Simulation summary

r2SCAN+rVV10 gives a free-standing (011) film of 12 cation layers cut from polar orthorhombic (Pca21) ZrO2 (polar axis c, with 3 H2O taken up on each face and 1 × (H⁺ taken off on the positive face and H⁺ added on the negative face) per 38 Å² cell) (remark: not checked against measurements) a mean Bader charge of H2O bound to no cations (at the polarization's negative face) of 0.00 e.

r2SCAN+rVV10 predicts that a free-standing (010) film of 6 cation layers cut from polar orthorhombic (Pca21) Hf0.5Zr0.5O2 (polar axis c, Hf and Zr in alternate planes, with 3 H2O taken up on each face per 27 Å² cell) (remark: not checked against measurements; some molecules are loosely bound and turn easily; sensitive to the arrangement of H) has a mean Bader charge of H2O bound to no cations (at the face with the lower vacuum level) of -0.01 e.